First-principles data

[r2SCAN] amorphous In-Ga-Zn oxide (In:Ga:Zn = 2:1:2), In atom (bonded to 5 O at 2.09 to 2.27 Å), defect-free, quenched sample 1 (remark: such values missed their lab check, which had only other elements; a learned potential made the glass): QCC C_Q for In-115 = 297 MHz, electric field gradient asymmetry parameter = 0.28
[PBE0-D3(BJ)//ωB97X-D3(BJ)] gaseous RuBr, name: ruthenium monobromide (remark: not checked against measurements; includes a large, rough spin-orbit shift; not a one-electron transition, so may not be a spectrum's first strong band): VEA = 1.29 eV, first VDE of the corresponding monoanion = 1.43 eV
[scalar-relativistic r²SCAN] free pair of neutral nitrogen and krypton atoms, lowest-energy state found, ratio of the interatomic potential to the unscreened nuclear repulsion (remark: not checked against measurements): screening function at an interatomic distance of 2.6 Å = 0.000180, screening function at an interatomic distance of 2.8 Å = 8.73e-05, screening function at an interatomic distance of 3 Å = 3.75e-05, screening function at an interatomic distance of 3.25 Å = 8.39e-06
[PBEsol ΔSCF on r²SCAN+rVV10 geometries] β-Si3N4(0001) termination carrying 6.0 NH2 + 6.0 NH per nm², Hf atom (in F5H5HfN3W; bonded to 3 N and F, and to 3 N of the surface) of the adsorbed product of the step Hf-N-H* + WF6 → Hf-N-WF5* + HF (earlier: HfCl4 binds at N-H and loses Cl as HCl, then NH3 replaces the grafted group's Cl with NH2, releasing HCl (three times)), areal coverage of 0.67 per square nanometer (remark: its lab check passed, but had no case like this; its calibration, in a metal, may not carry over; the product may have lower forms; less sure for a transition metal in a compound): Hf 4f7/2 core-level binding energy (CLBE, from the surface's pre-adsorption vacuum level, aligned to one measured peak) = 19.49 eV
[RPBE] junction of two B20-phase CoSi(001) electrodes separated by a layer of O with an areal density of 15.6 atoms nm⁻², listed in order from bottom to top, close-packed rows aligned in plane (remark: the same calculation in r2SCAN missed its lab check; an idealized interface; the parted faces rebuild; a lower structure may exist): W_sep at the weakest cut = 0.68 J m⁻²
[PBE0-D3(BJ)//ωB97X-D3(BJ)] the gas-phase dissociative ionization e⁻ + RhBr(CO) → Rh(CO)⁺ + Br + 2 e⁻ (remark: not checked against measurements): minimum energy thermochemically required for the reaction at 0 K = 10.69 eV
[r²SCAN+rVV10] trimethylsilylated α-cristobalite SiO2(101) (2.4 OSiMe3/nm², 2.4 OH/nm²), F atom (bonded to Si of the surface) of reacted XeF2 (split into Xe (with no bond to the surface), F (on Si) and CH3F (with CH3 from the slab, with no bond to the surface)), areal coverage of 0.61 per square nanometer (remark: one of several forms of this termination; other products may be lower): F–Si bond length to the surface = 1.60 Å, z − z(top heavy atom of the adsorbate-free surface) = -0.2 Å
[PBE0-D3(BJ) on a saddle from the learned potential OrbMol-v2] gas-phase silylation reaction NbCl5 + Si2H6 → Nb(SiH3)Cl4 + SiH3Cl (remark: not checked against measurements; DFT didn't confirm this saddle): singlet transition-state energy without ZPE relative to the free reactants = 102.7 kJ/mol